Within r2SCAN, a two-dimensional crystal of Bi$_2$Se$_3$ (bismuth(III) selenide) (remark: doubtful: it includes the strain energy of another functional's geometry) is found to have an energy of formation of -0.41 eV/atom. Within MACE-MPA-0 (machine-learned potential), Ge3As4 [P31c] is found to have an energy of formation of 0.11 eV/atom. Within PBEsol, HfTiC2 [P4/mmm] is found to have an energy of formation of -0.90 eV/atom. Within PBE, cubic Pb$_2$ZrNbO$_6$ [Fm-3m, No. 225] (remark: doubtful: it includes the strain energy of another functional's geometry) is found to have an energy of formation of -2.16 eV/atom. monoclinic CuCl$_2$ (copper(II) chloride) [P2$_1$/c, No. 14] was studied in PBE+D3 (remark: doubtful: it includes the strain energy of another functional's geometry), where its energy of formation equals -0.49 eV/atom. In experiments on CuCl2 (C2/m), the formation enthalpy is -220.1 kJ/mol (298 K). monoclinic MnFe$_3$Co$_4$ [Cm, No. 8] was studied in PBEsol, where its energy of formation equals 0.06 eV/atom. Within PET-OMAD-S (machine-learned potential), TiMoS2Se2 [P3m1] (remark: doubtful: it includes the strain energy of another functional's geometry) is found to have an energy of formation of -0.96 eV/atom. Within revPBE, cubic W$_6$PtAg [Pm-3, No. 200] (remark: doubtful: it includes the strain energy of another functional's geometry) is found to have an energy of formation of 0.32 eV/atom.